Crystal & Symmetry & Case & Functional & Remark & Result \\
\hline
bilayer of H-MoSTe (S-Mo-Te from the bottom) on WSe2 sliding from AbA BaB to AbA CbC stacking & - & stacking written from the bottom layer up, anion sites capitalized, lattice mismatch fully accommodated by strain & LDA & not checked against measurements; the LDA lacks long-range dispersion & interlayer binding energy (in AbA BaB stacking) 13.56 meV/Å² \\
α-cristobalite SiO2(101) with 4.9 single silanols per nm² & - & C atom (in CH5AlN; bonded to 3 H and Al) of the adsorbed product of the step O-AlMe2* + NH3 → O-AlMe(NH2)* + CH4 (earlier: AlMe3 monomer binds at O-H and loses Me as CH4), coverage 0.61 per nm² & PBEsol ΔSCF on r2SCAN+rVV10 geometries & its lab check passed, but had no case like this; the product may have lower forms & core-level C 1s binding energy (from the vacuum level of the adsorbate-free surface, calibrated to one measured line) 289.13 eV \\
a-In–Ga–Zn–O with cation ratio In:Ga:Zn = 3:2:1 & - & In atom (bonded to 5 O; 3.49 Å from the defect) at interstitial H (charge +1; as a hydroxyl; nearest metals Ga at 2.4 Å, Ga at 2.7 Å, In at 2.8 Å, Ga at 3.1 Å and Ga at 3.4 Å) & HSE06 on r2SCAN geometries & such values missed their lab check, which had only other elements; a learned potential made the glass & quadrupole coupling C_Q of ¹¹⁵In 245 MHz \\
first intermediate in the aqueous cleavage of the Si-H bond of Si(NH2)3-H (a cluster model of hydrogen-rich nitride or polysilazane) by OH⁻ & - & 3 further explicit waters, etchant at 1 mol/L, associative path; at this point: adduct & B3LYP-D4/C-PCM & - & Si-H distance (bond to the leaving group) 1.568 Å; Si-O distance (new bond) 1.824 Å; angle between the new bond and the bond to the leaving group 177 degrees \\
HCl(a) → Cl(a) + H(a) dissociation step on the Al/Ir-terminated IrAl(110) facet & - & - & harmonic transition-state theory on r2SCAN+rVV10//rev-vdW-DF2 & the same calculation in rev-vdW-DF2 missed its lab check on barriers; the saddle is mainly another motion than the bond's breaking & log10 of the forward rate constant in s⁻¹ (200 °C) 12.1; log10 of the forward rate constant in s⁻¹ (300 °C) 12.1; log10 of the forward rate constant in s⁻¹ (400 °C) 12.1; log10 of the backward rate constant in s⁻¹ (300 °C, per site at unit coverages) -1.0; log10 of the reaction probability per collision from the gas (300 °C) -0.1 \\
H_i in a-Ga2O3 & - & charge state -1, H forms a hydroxyl on an O with two Ga neighbours (1.92, 2.04 Å), nearest other O 1.52 Å from H & r²SCAN & a learned potential made the glass; this method's wavenumbers just missed their lab check & harmonic O-H stretch wavenumber 2704 cm-1; O-H bond length 1.015 Å; Bader charge of H 0.64 e \\
aqueous [Fe(CN)5(H2O)]³⁻ ion & - & octahedral, singlet, ligand bound by 5 C; ligand, in any protonation state: cyanide & ωB97M-V/SMD//B3LYP-D4 with no outer waters & a species may have a lower form & lowest Wiberg bond order from Fe to the ligand's C 0.49; highest Wiberg bond order from Fe to the ligand's C 0.64; Wiberg bond order from Fe to water 0.15 \\
elementary step *Al(CH3CH(CH2)CH3)2 → *Al(CH3CH(CH2)CH3) + *CH3CH(CH2)CH3 over the Al–Co-terminated CoAl (110) facet & - & - & RPBE//rev-vdW-DF2 & - & activation barrier from the adsorbed reactant 0.02 eV \\
monoclinic HfO2 & P21/c, no. 14 & interstitial Cu atom next to Si replacing Hf (Cu_i–Si_Hf), charge +1, C1 symmetry, local vibrational mode: the only one, mainly a stretch of O-Si & RPBE at r2SCAN's lattice & its lab check passed, but had no case like this; the structure may be metastable in r2SCAN; may lie within the host's longitudinal optical band & harmonic wavenumber 816 cm-1 \\
defective α-AlF3(01-12) surface with one AlF3 added as an ad-unit & - & ligand transfer F* + Al(CH3)3 → CH3* + AlF(CH3)2, which hands CH3 to the added Al atom (originally bonded to 5 F), 1.92 nm² surface cell & RPBE//r2SCAN+rVV10 & r2SCAN+rVV10 missed its lab check on barriers; a higher saddle may lie on the way; much of the barrier may be the way back from a partly reacted state; the barrier may be largely the molecule's release from another site & activation barrier (from the adsorbed state) 0.86 eV; transition-state energy (relative to the separated reactants) 0.28 eV; reverse barrier (from the adsorbed products) 1.59 eV; overall barrier (largest rise from any state to a later one, desorption included) 0.96 eV \\
HCl on an otherwise clean Cu(110) surface & - & molecularly adsorbed at 0.93 per nm² & RPBE & the same calculation in r2SCAN+rVV10 missed its lab check; at best metastable, as a reacted form is lower in r2SCAN+rVV10 & adsorption energy (negative if bound) -0.04 eV \\
non-crystalline InGaZnO4 & - & O atom (bonded to 1 In, 1 Ga and 1 Zn; 3.81 Å from the defect) at an O vacancy holding one H (charge -1; as H on metal; the missing O was bonded to 1 In and 3 Zn; nearest metals In at 1.4 Å, Zn at 2.2 Å, Zn at 2.4 Å, Zn at 3.0 Å and In at 3.2 Å) & r²SCAN & not checked against measurements; a learned potential made the glass; metals trap two of the electrons, and in HSE06 such forms are almost never as stable as charge +1; includes a lasting rearrangement of the glass; without the cell's charged background, about 0.2 eV higher per unit of positive charge; with the core hole its sign may differ & initial-state O 1s binding-energy shift (relative to its element's mean in the defect-free film) -0.29 eV; initial-state O 1s binding-energy shift (relative to the same atom without the defect) -0.35 eV \\